Simulation summary

With r2SCAN meta-GGA, we obtain for monoclinic Co2Y3Ge4 [C2/m] a formation energy of -0.72 eV/atom.
Calculations on trigonal Sn2Ba [P-3m1] with r2SCAN+rVV10 yield a formation energy of -0.73 eV/atom.
With r2SCAN meta-GGA, we obtain for hexagonal WZnN2 [P63/mmc] a formation energy of -0.41 eV/atom.
Calculations on TlZnPO4 [P21] with HSE06 hybrid DFT yield a formation energy of -1.92 eV/atom.